Calculated properties

crystal  symmetry  system  theory  remark  result
CaLaPt4  F-43m  neutral Ca vacancy, 24-atom cell, from the pure elements  DFT-r2SCAN  -  E_f 1.64 eV
Ge2 La1 Mn3 (10-10)  #194  slab thickness = 10.5 Å  DFT-HSE06  doubtful: it includes the strain energy of another functional's geometry  surface formation energy 0.66 J/m2
La3Bi2Te  P-3m1  -  MS0  -  density of electronic states g(E) within roughly 0.4 eV on either side of the Fermi level 0.387 states/eV per atom
Cd1 F6 K2 Na1  #87  neutral interstitial H atom (H_i), 30-atom supercell  DFT-r2SCAN  -  largest displacement magnitude among host-lattice atoms 0.553 Å
Co5 Fe4 Hf1 Zr2  #1  -  PET-OMat-S (machine-learned potential)  -  aggregate shear-wave velocity VS 2.574 km/s; ΘD (elastic) 359.1 K
Al1 As1 Ga1 Sb1 (100)  #25  slab thickness = 18.8 Å  DFT-HSE06  -  IP 5.08 eV
ilmenite-type ZnSnO3  R-3  (10-11) surface, 13.1 Å film  DFT-PBEsol  -  surface formation energy 1.72 J/m2
SrNi2Si  Pmmn  (100) surface, 7.9 Å film  r²SCAN+rVV10  doubtful  density of electronic states g(E) within roughly 0.2 eV on either side of the Fermi level 0.485 states/eV per atom